Computed values

kotulskite (PdTe), -2.25% strain applied along the [0001] axis | r2SCAN meta-GGA (remark: without LO-TO splitting) | highest-frequency Γ mode without LO–TO splitting 188 cm^-1
CrB-type ZrAl (Cmcm) | HSE06 hybrid DFT (remark: without LO-TO splitting) | highest-frequency Γ mode without LO–TO splitting 391 cm^-1
Ba2PbF6 (Immm, orthorhombic) | optB88-vdW (remark: without LO-TO splitting) | highest-frequency Γ mode without LO–TO splitting 322 cm^-1
Sr4Ga6O12Te (I-43m), on the lattice of Sr4Al6O12Te | HSE06 hybrid DFT (remark: without LO-TO splitting) | highest-frequency Γ mode without LO–TO splitting 879 cm^-1
Co3GeAl2 (P4/mmm, tetragonal) | DFT (PBEsol) (remark: without LO-TO splitting) | highest-frequency Γ mode without LO–TO splitting 373 cm^-1
PbSi3Ge4 (R3m, rhombohedral), under biaxial strain of -0.75% in the (0001) plane | r2SCAN meta-GGA (remark: without LO-TO splitting) | highest-frequency Γ mode without LO–TO splitting 394 cm^-1
VNbMoP3 (R3, rhombohedral), under biaxial strain of +0.8% in the (0001) plane | DFT (PBEsol) (remark: without LO-TO splitting) | highest-frequency Γ mode without LO–TO splitting 417 cm^-1
In4AlNSb4 (R3m, rhombohedral) | PET-OMat-S (machine-learned potential) (remark: without LO-TO splitting) | highest-frequency Γ mode without LO–TO splitting 460 cm^-1
TiAgAl5 (P4/mmm) | HSE06 hybrid DFT (remark: without LO-TO splitting) | highest-frequency Γ mode without LO–TO splitting 327 cm^-1
SrMg5Sb4 (P-3m1, trigonal) | PET-OMAD-S (machine-learned potential) (remark: without LO-TO splitting) | highest-frequency Γ mode without LO–TO splitting 243 cm^-1
Ge2Y2S5 (P-3m1, trigonal), cell parameters taken from Ge2Bi2S5 | r²SCAN+rVV10 (remark: without LO-TO splitting) | highest-frequency Γ mode without LO–TO splitting 313 cm^-1
CdSnAs2 (P-4m2, tetragonal), under biaxial strain of +2.4% in the (001) plane | DFT (PBEsol) (remark: without LO-TO splitting) | highest-frequency Γ mode without LO–TO splitting 208 cm^-1
RbNaTl2BrCl3 (Pm, monoclinic) | r2SCAN meta-GGA (remark: without LO-TO splitting) | highest-frequency Γ mode without LO–TO splitting 161 cm^-1
InGa3As4 (Pmm2), -1% biaxial strain in the (010) plane | PET-OMAD-S (machine-learned potential) (remark: without LO-TO splitting) | highest-frequency Γ mode without LO–TO splitting 259 cm^-1
Hg4SSeTe2 (I-42m, tetragonal), -1.2% strain applied along the [110] axis | r2SCAN meta-GGA (remark: without LO-TO splitting) | highest-frequency Γ mode without LO–TO splitting 231 cm^-1
ordered Ta0.25Nb0.75Mo (Pmmm, orthorhombic) | PET-OMat-S (machine-learned potential) (remark: without LO-TO splitting) | highest-frequency Γ mode without LO–TO splitting 247 cm^-1
Bi4Sb2S3 (P-3m1), +0.75% biaxial strain in the (0001) plane | HSE06+D3 (remark: without LO-TO splitting) | highest-frequency Γ mode without LO–TO splitting 227 cm^-1
Sc2SeTe (R-3m) | HSE06 hybrid DFT (remark: without LO-TO splitting) | highest-frequency Γ mode without LO–TO splitting 254 cm^-1
LaRh2In2B (P4/mmm) | HSE06 hybrid DFT (remark: without LO-TO splitting) | highest-frequency Γ mode without LO–TO splitting 445 cm^-1
CsOsF6 (R-3m) | DFT-LDA (remark: without LO-TO splitting) | highest-frequency Γ mode without LO–TO splitting 684 cm^-1
delta-Al3Ni2 (P-3m1), +0.75% shear strain between [0001] and [11-20] | r2SCAN meta-GGA (remark: without LO-TO splitting) | highest-frequency Γ mode without LO–TO splitting 389 cm^-1
WRu5Al4 (P4/mmm, tetragonal) | DFT (PBEsol) (remark: without LO-TO splitting) | highest-frequency Γ mode without LO–TO splitting 347 cm^-1
SbNTe (P2_1/c, monoclinic), ε_biax = +3% in the (001) plane, all other strains zero | PET-OMat-S+D3(BJ) (machine-learned potential) (remark: doubtful: it relaxed to a cell whose proportions differ from the given one's by over 8%; without LO-TO splitting) | highest-frequency Γ mode without LO–TO splitting 2410 cm^-1
InGaSe3 (P6_3/mmc, hexagonal) | vdW-DF3-opt2 (remark: without LO-TO splitting) | highest-frequency Γ mode without LO–TO splitting 255 cm^-1